Simulation summary

When W₅Nb (Cmmm, No. 65) is calculated with rev-vdW-DF2, the heat of formation is -0.05 eV/atom.